Computed values

1. B2 MgAg (Pm-3m): r²SCAN density 6.09 g/cm³, energy above competing phases -29 meV/atom, cohesive energy 2.50 eV/atom, states at Fermi level 0.27 per eV per atom; vs measured: density 6.033 g/cm³ (beta', single crystal, 300 K)
2. CoUTe2 (P4/nmm): r²SCAN volume 23.2 Å³ per atom